Calculated properties

| Compound | Space group | Case | Theory | Remark | Result | experiment |
|---|---|---|---|---|---|---|
| tetragonal iron cobalt tin nitride (FeCo$_{2}$SnN) | P4/mmm | - | r2SCAN + spin-orbit coupling | - | local orbital moment on Fe for spin quantisation along the c axis 0.059 Bohr magnetons; local orbital moment on Co for spin quantisation along the c axis 0.009 Bohr magnetons; local orbital moment on Sn for spin quantisation along the c axis -0.002 Bohr magnetons; local orbital moment on N for spin quantisation along the c axis 0.007 Bohr magnetons; μ$_{orb}$ of Fe (spins ∥ a) 0.016 Bohr magnetons | - |
| CaPtZn | Cmcm | - | r²SCAN | - | main component V$_{zz}$ of the EFG tensor at Pt 16.8 ×10²¹ V/m²; Pt-site field-gradient asymmetry parameter 0.39 | - |
| tetragonal sodium lead lanthanum sulfide (NaPb$_{2}$LaS$_{4}$) | I4/mmm | - | r2SCAN+rVV10 | - | root-mean-square displacement of Na along one axis at 298 K 0.143 Å; root-mean-square displacement of Pb along one axis at 298 K 0.109 Å; root-mean-square displacement of La along one axis at 298 K 0.094 Å; root-mean-square displacement of S along one axis at 298 K 0.106 Å | - |
| orthorhombic francium manganese fluoride (FrMn$_{2}$F$_{6}$) | Imma | - | r2SCAN+U | - | calculated electronic band gap 0.21 eV | - |
| amorphous Sb18S36Se27Te19 | - | - | r2SCAN with HSE06's shift | - | calculated E$_{g}$ (Tauc) 1.280 eV; RI at 1550 nm 2.913 | - |
| tetragonal Sr$_{2}$Zn intermetallic | I4/mmm | - | r²SCAN | - | (ρλ)_max (worst transport axis) 37.6 ×10⁻¹⁶ Ω m² | - |
| monoclinic La$_{2}$IrAuGa intermetallic | P2$_{1}$/m | - | r²SCAN | - | Au NQCC (absolute value) 284 MHz; max. NQR freq. (Au) 142 MHz | - |
| BaSr7Mo8O24 | P2 | - | r2SCAN+U shifted to the HSE06 gap | - | α$_{direct}$ at λ = 589 nm 25 per μm; photovoltaic efficiency limit of a 0.5 μm film from direct optical transitions 21.8 % | - |
| Ba2CoIr3O12 | C2/m | - | r2SCAN+U | - | Ranganathan–Ostoja-Starzewski anisotropy index 0.21 | - |
| HP2-SiS2 | P21/c | Mn on Si's site, site 4e at 0.2 0.13 0.66, in the growth that favours it most | r2SCAN with HSE06 band edges | further charges may be stable | defect formation energy with E$_{F}$ halfway between the VBM and CBM 1.19 eV | - |
| MgCu$_{2}$ Laves phase | - | - | r2SCAN+D4 | - | c$_{33}$ 152 GPa; c$_{44}$ 50.3 GPa; c$_{66}$ 50.3 GPa | C44 = 42.3 GPa |
| tetragonal CrRh$_{5}$Pt$_{2}$ intermetallic | I4/mmm | - | r²SCAN | - | Curie temperature 695 K; magnetic ordering temperature in the mean-field approximation 805 K; Θ$_{CW}$ 805 K; magnon bandwidth 241 meV | - |
| rhombohedral potassium gold antimonide (K$_{3}$Au$_{3}$Sb$_{2}$) | R$\bar{3}$m | point defect H$_{\mathrm{i}}$ | DD-RSH-CAM | further charges may be stable | ε(+/−) − E$_{v}$ 1.16 eV; E$_{c}$ − ε(+/−) 0.41 eV | - |
| rhombohedral Ba$_{2}$GdSbO$_{6}$ | R$\bar{3}$ | - | r2SCAN + spin-orbit coupling | - | local orbital moment on Gd for spin quantisation along the c axis 0.017 Bohr magnetons; μ$_{orb}$ of Gd (spins ∥ a) 0.017 Bohr magnetons | - |
| a-BaO on a SiGe$_{3}$ substrate | - | - | r²SCAN | a learned potential made the glass; this method failed its lab check | insulator density 5.281 g cm⁻³; ion-clamped dielectric constant of the insulator 3.736 | - |
| monoclinic Rb$_{2}$AuAsS$_{4}$ | P2$_{1}$/m | - | r2SCAN+rVV10 | - | main component V$_{zz}$ of the EFG tensor at Au -55.0 ×10²¹ V/m²; Au-site field-gradient asymmetry parameter 0.45; Au NQCC (absolute value) 728 MHz; max. NQR freq. (Au) 376 MHz | - |
| hexagonal SrPdGa intermetallic | P6$_{3}$/mmc | - | r²SCAN | - | daylight transmittance of a 10 nm film 47 % | - |
| tetragonal Fe$_{3}$AuAl$_{4}$ intermetallic | P4/mmm | - | r²SCAN | - | main component V$_{zz}$ of the EFG tensor at Au 9.35 ×10²¹ V/m²; Au-site field-gradient asymmetry parameter 0.00; Au NQCC (absolute value) 124 MHz; max. NQR freq. (Au) 61.9 MHz | - |
| monoclinic NiPd$_{6}$Pt$_{2}$ intermetallic | C2/m | - | r²SCAN | - | average Bader volume of Ni 11.2 Å^3; average Bader volume of Pd 14.7 Å^3; average Bader volume of Pt 16.3 Å^3 | - |
| CaCl2-type CaBr$_{2}$ | - | conduction-band electrons | HSE06 + spin-orbit coupling | - | S (300 K, doping 1e+18 cm⁻³) -485 uV/K; S (300 K, doping 1e+19 cm⁻³) -291 uV/K; S (300 K, doping 1e+20 cm⁻³) -123 uV/K; S (300 K, doping 1e+21 cm⁻³) -52 uV/K | - |
| Tl2HgSnSe4 | I-42m | - | r2SCAN+rVV10 | - | Tl-site field-gradient asymmetry parameter 0.03; main component V$_{zz}$ of the EFG tensor at Hg -9.86 ×10²¹ V/m²; Hg-site field-gradient asymmetry parameter 0.00; Hg NQCC (absolute value) 92.3 MHz; max. NQR freq. (Hg) 46.2 MHz | - |
| monoclinic Mg$_{2}$Au$_{2}$Ga$_{3}$ intermetallic | C2/m | Au-197 Moessbauer spectrometry | r²SCAN | - | QS(Au) -0.74 mm/s; main component V$_{zz}$ of the EFG tensor at Au -6.73 ×10²¹ V/m²; Au-site field-gradient asymmetry parameter 0.47 | - |
| cubic copper manganese sulfide (Cu$_{3}$MnS$_{4}$) | P$\bar{4}$3m | - | r2SCAN + spin-orbit coupling | - | local orbital moment on Mn for spin quantisation along the c axis -0.011 Bohr magnetons; μ$_{orb}$ of Mn (spins ∥ a) -0.010 Bohr magnetons | - |
| YNi4Ag | F-43m | - | r²SCAN | - | spin-wave stiffness 484 meV Å²; A$_{exch}$ 3.3 pJ/m | - |